{"formula": "Tl2Cu3RhF12", "sg": "C2/m", "xc": "r²SCAN+U", "energy of formation [eV/atom]": -1.9}
{"formula": "Ca₄NiGa", "sg": "C2/c", "xc": "r²SCAN", "energy of formation [eV/atom]": -0.2}
{"formula": "Y₂ScZn₃", "sg": "P4/mmm", "xc": "r²SCAN", "energy of formation [eV/atom]": -0.4}
{"formula": "Rb2PuBr6", "sg": "Fm-3m", "xc": "r²SCAN+U", "energy of formation [eV/atom]": -1.8}
{"formula": "SrCaRhCu", "sg": "Amm2", "xc": "r²SCAN", "energy of formation [eV/atom]": -0.2}
{"formula": "TlAg₂MoBr₈", "sg": "P-1", "xc": "r²SCAN+U+rVV10", "energy of formation [eV/atom]": -0.6}
{"formula": "La₂AlGe₃", "sg": "Pmm2", "xc": "r²SCAN", "energy of formation [eV/atom]": -0.7}
{"formula": "LaNiAu₂", "sg": "Cmcm", "xc": "r²SCAN", "energy of formation [eV/atom]": -0.6}
{"formula": "CsAgPu2S4", "sg": "Cmcm", "xc": "r²SCAN+rVV10", "energy of formation [eV/atom]": -1.7}
{"formula": "KLiSr₂I₆", "sg": "R3", "xc": "r²SCAN+rVV10", "energy of formation [eV/atom]": -1.7}
{"formula": "AlB2-type BaGa₂", "xc": "r²SCAN", "energy of formation [eV/atom]": -0.6}
{"formula": "HfOS", "sg": "P213", "xc": "r²SCAN", "energy of formation [eV/atom]": -2.8}
{"formula": "Ba2CeNbO6", "sg": "I4/m", "xc": "r²SCAN+U", "energy of formation [eV/atom]": -3.4}
{"formula": "MoCrB₂", "sg": "Amm2", "xc": "r²SCAN", "energy of formation [eV/atom]": -0.4}
{"formula": "GdCu₄Al₈", "sg": "I4/mmm", "xc": "r²SCAN", "energy of formation [eV/atom]": -0.3}
{"formula": "TlIn₂UCl₈", "sg": "P2/m", "xc": "r²SCAN+rVV10", "energy of formation [eV/atom]": -1.5}